1. α-cristobalite SiO2(101) surface with 4.9 single silanol groups per nm², band of the rock of CH3 bonded to N (the 3rd highest in wavenumber of 4 such; 2 modes per cell) at the reacting site after the step O-H* + SiMe2(NMe2)2 → O-SiMe(NMe2)2* + CH4, cell area 1.6 nm²: r²SCAN+rVV10 (remark: not checked against measurements; the product may have lower forms) IR band intensity per simulation cell (electric field along the surface normal) 11 km/mol
2. HfO2 (amorphous, 6.7 surface OH per nm²), surface Hf atom (bonded to 7 O, and to F of the adsorbate; 1.6 Å below the adsorbate-free surface's top heavy atom) beside intact adsorbed SiF2, adsorption density 0.84 nm⁻²: PBEsol ΔSCF on r²SCAN+rVV10 geometries (remark: its lab check passed, but had no case like this; one small patch, and a learned potential made the glass; its calibration, in a metal, may not carry over; less sure for a transition metal in a compound) Hf 4f7/2 binding energy (referenced to the vacuum level of the adsorbate-free surface, calibrated to one measured line) 21.11 eV